Computed values

Within r2SCAN meta-GGA, BaSr2Nb3O9 (space group P4/mmm) (+2.4% biaxial strain in the (110) plane, other dimensions held) is found to have a mean nearest-neighbour distance of 2.220 Å, a shortest Ba nearest-neighbour distance of 2.865 Å and a d_max from Ba to its first coordination shell of 2.974 Å.
Sn6PbSi3 (space group Cm) (-4.5% uniaxial strain along [100], other dimensions held) was studied in r2SCAN meta-GGA, where its mean nearest-neighbour distance equals 2.553 Å, its shortest Pb nearest-neighbour distance equals 2.669 Å and its d_max from Pb to its first coordination shell equals 2.869 Å.
Experiment gives Nb (Im-3m) a = 3.294 Å. Nb was studied in GGA-PBE, where its mean nearest-neighbour distance equals 2.864 Å, its lattice parameter a equals 3.307 Å and its average nearest-neighbor distance at the 8-coordinate Nb site equals 2.864 Å.
tetragonal BaCaTiO4 (space group #107) (+1.6% biaxial strain in the (100) plane, other dimensions held) was studied in GGA-PBEsol, where its mean nearest-neighbour distance equals 2.124 Å, its shortest Ba nearest-neighbour distance equals 2.538 Å and its d_max from Ba to its first coordination shell equals 2.844 Å.
cubic LaNi2 (space group #227) (on the lattice of HfNi2) was studied in GGA-PBEsol, where its mean nearest-neighbour distance equals 2.552 Å and its average nearest-neighbor distance at the 16-coordinate La site equals 2.861 Å.
tetragonal Ni3Ag3Sn2 (space group #99) (+1.5% shear strain between [110] and [001]) was studied in GGA-PBEsol, where its mean nearest-neighbour distance equals 2.640 Å, its shortest Sn nearest-neighbour distance equals 2.547 Å and its d_max from Sn to its first coordination shell equals 3.200 Å.
Hf3TiTe8 (space group P2/m) (+1.5% biaxial strain in the (001) plane, other dimensions held) was studied in PBE+D3(BJ), where its mean nearest-neighbour distance equals 2.840 Å, its shortest Ti nearest-neighbour distance equals 2.795 Å and its d_max from Ti to its first coordination shell equals 2.801 Å.
Within GGA-PBEsol, rhombohedral ScGaAl2O6 (space group #146) (+1.5% uniaxial strain along [0001], other dimensions held) is found to have a mean nearest-neighbour distance of 1.907 Å, a shortest Ga nearest-neighbour distance of 1.955 Å and a d_max from Ga to its first coordination shell of 2.081 Å.
Within PBE+D3(BJ), orthorhombic HfGeTi2O8 (space group #25) (+1.5% shear strain between [010] and [001]) is found to have a mean nearest-neighbour distance of 1.898 Å, a shortest Hf nearest-neighbour distance of 1.927 Å and a d_max from Hf to its first coordination shell of 2.028 Å.
Within r2SCAN meta-GGA, monoclinic HfTa2NbC4 (space group #10) (+4.5% shear strain between [010] and [001]) is found to have a mean nearest-neighbour distance of 2.217 Å.
rutile GeO2 (space group #136) (+2% biaxial strain in the (001) plane, other dimensions held) was studied in GGA-PBEsol, where its mean nearest-neighbour distance equals 1.899 Å, its shortest O nearest-neighbour distance equals 1.899 Å and its d_max from O to its first coordination shell equals 1.969 Å.
An isolated sheet of Bi2InSbS6 was studied in GGA-PBEsol, where its mean nearest-neighbour distance equals 2.666 Å, its separation of the outermost nuclei along the surface normal equals 6.428 Å, its lattice parameter a equals 3.900 Å, its b-axis length equals 6.799 Å and its avg. 1NN shell distance (S site) equals 2.772 Å.
tetragonal TiVO4 (space group #119) (-3% biaxial strain in the (110) plane, other dimensions held) was studied in GGA-PBE, where its mean nearest-neighbour distance equals 1.891 Å, its shortest Ti nearest-neighbour distance equals 1.898 Å and its d_max from Ti to its first coordination shell equals 2.011 Å.
Within GGA-PBEsol, cubic NbCoPb (space group #216) (+4.5% biaxial strain in the (110) plane, other dimensions held) is found to have a mean nearest-neighbour distance of 2.622 Å, a shortest Nb nearest-neighbour distance of 2.604 Å and a d_max from Nb to its first coordination shell of 2.728 Å.
Within GGA-PBE, cotunnite-type BaI2 (+4.5% biaxial strain in the (001) plane, other dimensions held) is found to have a mean nearest-neighbour distance of 3.548 Å, a shortest I nearest-neighbour distance of 3.511 Å and a d_max from I to its first coordination shell of 3.747 Å.
Within GGA-PBE, orthorhombic FeCoNi2B2 (space group #42) (+2.25% shear strain between [100] and [010]) is found to have a mean nearest-neighbour distance of 2.122 Å, a shortest B nearest-neighbour distance of 2.103 Å and a d_max from B to its first coordination shell of 2.183 Å.
ZrTiSn2 (space group Pmn21) (-2.25% biaxial strain in the (010) plane, other dimensions held) was studied in r2SCAN meta-GGA, where its mean nearest-neighbour distance equals 2.774 Å, its shortest Zr nearest-neighbour distance equals 2.835 Å and its d_max from Zr to its first coordination shell equals 3.217 Å.
cubic ZnAl2O4 (space group #227) (on the lattice of CdAl2O4) was studied in GGA-PBEsol, where its mean nearest-neighbour distance equals 1.988 Å and its average nearest-neighbor distance at the 4-coordinate Zn site equals 2.038 Å.
tetragonal Ba4BiSb (space group #107) (-2.4% biaxial strain in the (001) plane, other dimensions held) was studied in GGA-PBE, where its mean nearest-neighbour distance equals 3.583 Å, its shortest Sb nearest-neighbour distance equals 3.549 Å and its d_max from Sb to its first coordination shell equals 3.782 Å.
Within GGA-PBE, monoclinic C2SiN4 (space group #9) (+0.75% shear strain between [010] and [001]) is found to have a mean nearest-neighbour distance of 1.451 Å, a shortest N nearest-neighbour distance of 1.302 Å and a d_max from N to its first coordination shell of 1.574 Å.
Within GGA-PBE, a sheet of AlN (-1.6% biaxial strain in its plane) is found to have a mean nearest-neighbour distance of 1.781 Å, a separation of the outermost nuclei along the surface normal of 0.000 Å, a shortest Al nearest-neighbour distance of 1.781 Å and a d_max from Al to its first coordination shell of 1.781 Å.
monoclinic CTe3Se (space group #8) (on the lattice of CTe3S) was studied in rev-vdW-DF2, where its mean nearest-neighbour distance equals 2.417 Å and its average nearest-neighbor distance at the 2-coordinate Se site equals 2.701 Å.
monoclinic Zr2Nb3C2N3 (space group #8) (+4.5% uniaxial strain along [100], other dimensions held) was studied in GGA-PBEsol, where its mean nearest-neighbour distance equals 2.220 Å, its shortest C nearest-neighbour distance equals 2.170 Å and its d_max from C to its first coordination shell equals 2.313 Å.
orthorhombic Zr2TaMoSi4 (space group #25) (on the lattice of Ti2TaMoSi4) was studied in GGA-PBEsol, where its mean nearest-neighbour distance equals 2.580 Å and its average nearest-neighbor distance at the 12-coordinate Zr site equals 2.776 Å.
Within GGA-PBEsol, Cu2GaAlO4 (space group P-3m1) (+2.4% biaxial strain in the (0001) plane, other dimensions held) is found to have a mean nearest-neighbour distance of 1.891 Å, a shortest Cu nearest-neighbour distance of 1.859 Å and a d_max from Cu to its first coordination shell of 1.864 Å.
cubic Ca2HgSb (space group #225) (+3% biaxial strain in the (111) plane, other dimensions held) was studied in GGA-PBEsol, where its mean nearest-neighbour distance equals 3.268 Å, its shortest Ca nearest-neighbour distance equals 3.266 Å and its d_max from Ca to its first coordination shell equals 3.360 Å.
tetragonal In3AsSb2 (space group #119) (+2.25% biaxial strain in the (001) plane, other dimensions held) was studied in GGA-PBEsol, where its mean nearest-neighbour distance equals 2.786 Å, its shortest As nearest-neighbour distance equals 2.727 Å and its d_max from As to its first coordination shell equals 2.727 Å.
Within GGA-PBEsol, tetragonal Bi2Ga2AlN5 (space group #119) (on the lattice of In2Ga2AlN5) is found to have a mean nearest-neighbour distance of 1.956 Å and an average nearest-neighbor distance at the 4-coordinate Bi site of 2.264 Å.
Within PBE+D3(BJ), rhombohedral MoSeTe (space group #160) (+4.5% shear strain between [1-100] and [0001]) is found to have a mean nearest-neighbour distance of 2.588 Å, a shortest Mo nearest-neighbour distance of 2.529 Å and a d_max from Mo to its first coordination shell of 2.719 Å.
tetragonal ordered TiGa0.5Al0.5 (space group #123) (+4.5% uniaxial strain along [110], other dimensions held) was studied in GGA-PBE, where its mean nearest-neighbour distance equals 2.816 Å, its shortest Ti nearest-neighbour distance equals 2.802 Å and its d_max from Ti to its first coordination shell equals 2.919 Å.
Ag2CuSn (space group Pmm2) (+1.5% shear strain between [001] and [100]) was studied in GGA-PBEsol, where its mean nearest-neighbour distance equals 2.811 Å, its shortest Cu nearest-neighbour distance equals 2.796 Å and its d_max from Cu to its first coordination shell equals 2.953 Å.
orthorhombic SrGa2HfO6 (space group #44) (on the lattice of SrAl2HfO6) was studied in GGA-PBEsol, where its mean nearest-neighbour distance equals 1.958 Å and its average nearest-neighbor distance at the 6-coordinate Ga site equals 1.934 Å.